DFT results

At the r2SCAN+rVV10 with HSE06 band edges level, phosphorus-site carbon in AgIn3P2Se2 (P-4m2, #115) (defect formation energy minimized over growth conditions) shows a defect formation energy at the valence band maximum (q = 0) of 3.31 eV and a defect formation energy at the valence band maximum (q = -1) of 3.38 eV. According to r2SCAN+rVV10 with HSE06 band edges, a hydrogen interstitial defect in ordered Cd0.5Zn0.5Te (P-4m2, #115) (defect formation energy minimized over growth conditions) has a defect formation energy at the valence band maximum (q = +1) of 1.19 eV and a defect formation energy at the valence band maximum (q = -1) of 3.11 eV. At the r2SCAN+rVV10 with HSE06 band edges level, a vacant carbon site in Rb2(C6HO4Cl2)2(C6H2O4Cl2)·6H2O (P-1, #2) (2i site at (0.48, 0.1, 0.15), in equilibrium with the host's decomposition products) shows a defect formation energy at the valence band maximum (q = +1) of -0.48 eV and a defect formation energy at the valence band maximum (q = 0) of -0.01 eV. At the r2SCAN with HSE06 band edges level, a vacant copper site in Cu10Te4S13 (Cm, #8) (2a position (0, 0, 0), optimal growth conditions for forming this defect) (remark: further charges may be stable) shows a defect formation energy at the valence band maximum (q = -1) of 0.81 eV. According to r2SCAN+rVV10 with HSE06 band edges, a lithium interstitial defect in rock-salt BaSe (defect formation energy minimized over growth conditions) has a defect formation energy at the valence band maximum (q = +1) of -1.98 eV and a defect formation energy at the valence band maximum (q = 0) of 0.79 eV. According to r2SCAN with HSE06 band edges, a sulfur self-interstitial in KCuZrS3 (Cmcm, #63) (defect formation energy minimized over growth conditions) (remark: further charges may be stable) has a defect formation energy at the valence band maximum (q = 0) of 1.55 eV, a defect formation energy at the valence band maximum (q = -1) of 3.16 eV and a defect formation energy at the valence band maximum (q = -2) of 4.74 eV. At the r2SCAN with HSE06 band edges level, C on O's site in BaTa2O6 (P-31m) (in the growth that favours it most) (remark: further charges may be stable) shows a defect formation energy at the valence band maximum (q = -2) of 11.18 eV. According to r2SCAN with HSE06 band edges, magnesium-site lithium in magnesite (MgCO3) (defect formation energy minimized over growth conditions) (remark: further charges may be stable) has a defect formation energy at the valence band maximum (q = 0) of 1.31 eV and a defect formation energy at the valence band maximum (q = -1) of 3.18 eV. At the r2SCAN+rVV10 with HSE06 band edges level, a selenium self-interstitial in ordered Cd0.5Zn0.5Se (P-4m2, #115) (defect formation energy minimized over growth conditions) shows a defect formation energy at the valence band maximum (q = +2) of 1.79 eV, a defect formation energy at the valence band maximum (q = +1) of 1.17 eV, a defect formation energy at the valence band maximum (q = 0) of 1.46 eV, a defect formation energy at the valence band maximum (q = -1) of 3.77 eV and a defect formation energy at the valence band maximum (q = -2) of 6.13 eV. At the r2SCAN with HSE06 band edges level, Se on Zn's site in CdZn4Se5 (I-4m2) (site 4e at 0 0 0.2, in the growth that favours it most) (remark: further charges may be stable) shows a defect formation energy at the valence band maximum (q = +2) of 0.88 eV, a defect formation energy at the valence band maximum (q = +1) of 1.09 eV, a defect formation energy at the valence band maximum (q = 0) of 1.70 eV, a defect formation energy at the valence band maximum (q = -1) of 3.51 eV and a defect formation energy at the valence band maximum (q = -2) of 5.33 eV. At the r2SCAN+rVV10 with HSE06 band edges level, interstitial S in Cd2SeS (P3m1) (in the growth that favours it most) shows a defect formation energy at the valence band maximum (q = +2) of 1.33 eV, a defect formation energy at the valence band maximum (q = +1) of 1.13 eV, a defect formation energy at the valence band maximum (q = 0) of 1.40 eV and a defect formation energy at the valence band maximum (q = -2) of 4.97 eV. At the r2SCAN with HSE06 band edges level, germanium-site arsenic in ordered Ge0.4375Si0.5625 (Pm, #6) (Wyckoff position 1b at (0.38, 0.5, 1.0), most favourable chemical potential limit for the defect) (remark: further charges may be stable) shows a defect formation energy at the valence band maximum (q = +1) of 0.04 eV and a defect formation energy at the valence band maximum (q = 0) of 1.00 eV. At the r2SCAN with HSE06 band edges level, silicon-site germanium in alpha-quartz SiO2 (P3_221, #154) (defect formation energy minimized over growth conditions) shows a defect formation energy at the valence band maximum (q = -1) of 7.43 eV and a defect formation energy at the valence band maximum (q = -2) of 14.15 eV. At the r2SCAN+rVV10 with HSE06 band edges level, selenium-site nitrogen in BaLaAuSeS2 (Cmcm, #63) (defect formation energy minimized over growth conditions) shows a defect formation energy at the valence band maximum (q = +1) of 4.12 eV, a defect formation energy at the valence band maximum (q = 0) of 4.14 eV and a defect formation energy at the valence band maximum (q = -1) of 4.79 eV. At the r2SCAN with HSE06 band edges level, As on S's site in YPS (Pnma) (site 4c at 0.49 0.25 0.69, in the growth that favours it most) shows a defect formation energy at the valence band maximum (q = +1) of 1.30 eV, a defect formation energy at the valence band maximum (q = 0) of 1.35 eV and a defect formation energy at the valence band maximum (q = -1) of 1.93 eV. At the r2SCAN with HSE06 band edges level, Ga on In's site in CuPt-ordered InGaP2 (R3m) (in the growth that favours it most) (remark: Its formation energy is below zero at every Fermi level, so either the crystal takes up this defect in bulk, or a competing phase that would limit it isn't listed) shows a defect formation energy at the valence band maximum (q = 0) of -0.11 eV.